First-principles data

monoclinic ZrO2 (P21/c), C on O's site next to Y on Zr's site, charge -1, at a 4-fold site of O, C1 symmetry, local vibrational mode: the only one, an asymmetric Zr-C-Zr stretch | PBEsol at r²SCAN's lattice (remark: its lab check passed, but had no case like this; may lie within the host's longitudinal optical band) | harmonic frequency ω: 803 cm^-1
4H-SiC (P63mc), C on Si's site next to P on Si's site, 4H polytype, charge 0, spin 1/2, on the quasi-cubic site of Si and the quasi-cubic site of Si, about C1 symmetry, nucleus: Si with 4 C at 1.88 to 1.89 Å, 2.67 Å from the atom with the most spin | r²SCAN on HSE06 geometries (remark: this charge is never the stable one) | Voronoi atomic spin population ρ: 0.037 electrons
hydroxylated α-cristobalite SiO2(101) (single silanols, 4.9 OH/nm²), reaction O-InEt2* + H2O → O-InEt(OH)* + C2H6 (co-reactant's ligand exchange; following O-H* + InEt3 → O-InEt2* + C2H6; the grafted In is bonded to one O and one OH of the surface), slab area 1.63 nm² per cell | HSE06-D3(BJ)//r²SCAN+rVV10 with a ωB97M-V cluster correction (remark: not checked against measurements) | final-state energy with the by-product desorbed, referenced to the isolated reactants: -0.29 eV | reaction energy from isolated reactants to adsorbed products (before desorption): -0.62 eV | desorption energy E_des of the gaseous product: 0.33 eV
bare W(110) slab, C atom (in CH3; bonded to 3 H, and to 3 W of the surface) of the adsorbed product of the step InMe3 → InMe2* + Me*, coverage 0.88 × 10¹⁴ cm⁻² | r²SCAN ΔSCF on r²SCAN+rVV10 geometries (remark: not checked against measurements; the product may have lower forms) | chemical shift ΔEb of the C 1s core level, vacuum-referenced by adding the adsorbate-free surface's work function, relative to C bound to 3 H and In in an isolated In(CH3)3 molecule: 0.02 eV | initial-state part of the C 1s shift (relative to C bonded to 3 H and In in gaseous InMe3, after adding the adsorbate-free surface's work function): 2.81 eV | final-state (screening) part of the C 1s shift (relative to C bonded to 3 H and In in gaseous InMe3, after adding the adsorbate-free surface's work function): -2.79 eV